Calculated properties

* bare Si(100) in the p(2×2) buckled-dimer reconstruction, Si atom (in ClH2Si; bonded to 2 H and Cl, and to Si of the surface) of reacted SiH2Cl2 (split into ClH2Si (on Si) and Cl (on Si)), coverage 0.85 per nm²: PBEsol ΔSCF on r²SCAN+rVV10 geometries (remark: its lab check passed, but had no case like this; other products may be lower) core-level Si 2p3/2 binding energy (from the vacuum level of the adsorbate-free surface, calibrated to one measured line) 105.91 eV, core-level Si 2p3/2 binding-energy shift (relative to the substrate's own line) 1.57 eV
* α-cristobalite SiO2(101) with 4.9 Si-CH3 per nm², surface Si atom (bonded to 3 O, and to N of the adsorbate; 2.1 Å below the adsorbate-free surface's top heavy atom) beside reacted Sn(NMe2)4 (split into C7H21N3Sn (with CH3 from the slab, with no bond to the surface) and C2H6N (on Si)), coverage 0.61 per nm²: HSE06 ΔSCF on r²SCAN+rVV10 geometries (remark: its lab check passed, but had no case like this; other products may be lower) core-level Si 2p3/2 binding energy (from the vacuum level of the adsorbate-free surface, calibrated to one measured line) 107.05 eV, core-level Si 2p3/2 binding-energy shift (relative to the substrate's own line) -0.42 eV
* bare NiSi(010), in the setting Pnma, whose b is the shortest axis, Si atom (bonded to 2 H and 2 N, and to 2 Ni of the surface) of intact adsorbed SiH2(NMe2)2, coverage 0.89 per nm²: PBEsol ΔSCF on r²SCAN+rVV10 geometries (remark: its lab check passed, but had no case like this; the thin slab distorts; the surface is metastable, as it has a lower form) core-level Si 2p3/2 binding energy (from the Fermi level, calibrated to one measured line) 101.09 eV, core-level Si 2p3/2 binding-energy shift (relative to the substrate's own line) 1.32 eV
* amorphous Si₃N₄ bearing 4.3 NH₂ groups and 4.3 NH groups per square nanometer, surface Si atom (bonded to 3 N, and to C of the adsorbate; 0.9 Å below the adsorbate-free surface's top heavy atom) beside reacted C2H4 (inserted into a surface Si-N bond), coverage 0.86 per nm²: PBEsol ΔSCF on r²SCAN+rVV10 geometries (remark: its lab check passed, but had no case like this; one small patch, and a learned potential made the glass; the surface is metastable, as it has a lower form; other products may be lower) core-level Si 2p3/2 binding energy (from the vacuum level of the adsorbate-free surface, calibrated to one measured line) 105.19 eV, core-level Si 2p3/2 binding-energy shift (relative to the substrate's own line) 0.08 eV